First-principles data

Mg-doped polar orthorhombic Hf0.5Zr0.5O2 (Pca2₁) with Mg on 6.25% of cation sites and charge-compensating vacancies on 3.12% of O sites, (111) thin film under -2% biaxial strain, one quasirandom Hf15Zr15Mg2O62 supercell
functional: r²SCAN+rVV10
CN_eff(Mg): 5.4
average bond length of Mg: 2.075 Å
CN_eff(Hf): 6.6
average bond length of Hf: 2.111 Å
CN_eff(Zr): 6.6
average bond length of Zr: 2.129 Å

Hf0.25Zr0.75O2 in the tetragonal P42/nmc structure with Mg replacing 3.12% of the cations, charge-balanced by vacancies on 1.56% of the O sites, relaxed lattice parameters and positions (zero stress), one Zr24Hf7MgO63 SQS, no configurational averaging
functional: r²SCAN+rVV10
CN_eff(Mg): 4.9
average bond length of Mg: 2.091 Å
CN_eff(Zr): 6.7
average bond length of Zr: 2.154 Å
CN_eff(Hf): 6.7
average bond length of Hf: 2.141 Å